Task: estimate the r²SCAN result for tetragonal ZrRhPdAl (I-4m2) (remark: doubtful).
Answer: phonon-induced electrical resistivity parallel to the basal plane at 300 K 66.82 micro-ohm cm, phonon resistivity ρ_ph parallel to c at T = 300 K 42.89 micro-ohm cm, electron-phonon coupling strength λ 0.219 and electron mean free path at 300 K 10.18 nm